{"compound": "diamond cubic Si", "space_group": "Fd-3m", "system": "B on Si's site next to N on Si's site, charge -1, spin 1/2, about C3v symmetry, nucleus: Si with 4 Si at 2.35 to 2.36 Å, 3.42 Å from the atom with the most spin, mean of 3 alike", "method": "r2SCAN on HSE06 geometries", "remark": "sensitive to the k-mesh", "N↑ − N↓ in the atom's Voronoi cell [electrons]": 0.029}